## orthorhombic Ir3Co13 (Cmm2)
r²SCAN results
density of electronic states g(E) within roughly 0.4 eV on either side of the Fermi level: 0.869 states/eV per atom
degree of spin polarisation around E_F: -41.98 %
largest atomic spin magnetic moment: 1.980 μ_B

## trigonal PbTa5C3Ge3 (P3m1)
r²SCAN results
density of electronic states g(E) within roughly 0.4 eV on either side of the Fermi level: 0.516 states/eV per atom